Calculated properties

formula & case & functional & remark & closest-contact distance between adsorbate Ru and surface H atoms not bonded to each other [Å] & largest change in Ru-C bond length on adsorption [Å] \\
\hline
(benzene)(1,3-cyclohexadiene)ruthenium adsorbed on α-cristobalite SiO2(101) with 4.9 single silanols per nm² & coverage 0.61 per nm², intact & r2SCAN+rVV10 & - & 2.59 & 0.054 \\
Ru(EtCp)2 adsorbed on hydroxylated rutile SnO2(110), with 4.7 terminal OH and 4.7 bridging OH per nm² & coverage 0.78 × 10¹⁴ cm⁻², molecular state & r2SCAN+rVV10 & the gap nearly closes, so it's sensitive to the cell and method & 2.88 & 0.025 \\
RuCp2 adsorbed on amorphous Si2N2O with 1.7 NH2, 3.4 OH and 3.4 NH per nm² & coverage 0.85 per nm², intact & r2SCAN+rVV10 & one small patch, and a learned potential made the glass; the surface is metastable, as it has a lower form & 2.83 & 0.016 \\
RuCp2 adsorbed on amorphous Si3N4 with 4.3 NH2 and 4.3 NH per nm² & coverage 0.86 × 10¹⁴ cm⁻², molecular state & r2SCAN+rVV10 & one small patch, and a learned potential made the glass; the surface is metastable, as it has a lower form & 2.93 & 0.011 \\